## dimerized Ge(100)-(2×1) surface with one H per dimer atom, after 0.8 O/nm² are adsorbed, reaction O(g) → O(surface), surface unit cell of 1.28 nm²
r2SCAN+rVV10 results
remark: this method missed its lab check on metals
mean energy of reaction for building up this coverage from zero: -5.33 eV